Calculated properties

ordered Ta$_{0.75}$Nb$_{0.25}$Ir (I4/mmm, #139)
functional: DFT (PBE)
energy of formation: -0.58 eV/atom

TiNbO$_{4}$ (R-3m, #166)
functional: DFT (PBEsol)
energy of formation: -2.70 eV/atom

WSe$_{3}$ (P4/nmm, #129)
functional: revPBE
remark: doubtful: it includes the strain energy of another functional's geometry
energy of formation: 0.13 eV/atom

TaPtSe$_{4}$ (P2/m, #10)
functional: PET-OMat-S (machine-learned potential)
remark: doubtful: it includes the strain energy of another functional's geometry
energy of formation: -0.47 eV/atom

Pb2SbI (P4/mmm)
functional: DFT (PBE)
energy of formation: -0.16 eV/atom

Cd3Se2Te (Immm)
functional: PET-MAD-S 1.6 (machine-learned potential)
energy of formation: -0.56 eV/atom

HfTaC2 (P4/mmm)
functional: r2SCAN meta-GGA
energy of formation: -0.96 eV/atom

Ge$_{2}$Ga$_{2}$Se$_{5}$ (P-3m1, #164)
functional: rev-vdW-DF2
energy of formation: -0.35 eV/atom

Ta4CN (P-3)
functional: PET-OMat-S (machine-learned potential)
energy of formation: -0.79 eV/atom

In7AlP3Sb5 (P3m1)
functional: DFT (PBEsol)
energy of formation: -0.08 eV/atom

NbMo$_{2}$CN$_{2}$ (P3m1, #156)
functional: DFT (PBEsol)
remark: doubtful: it includes the strain energy of another functional's geometry
energy of formation: -0.64 eV/atom

CdMnSSe (R3m, #160)
functional: DFT (PBE)
remark: not the ground state; doubtful: it includes the strain energy of another functional's geometry
energy of formation: -0.42 eV/atom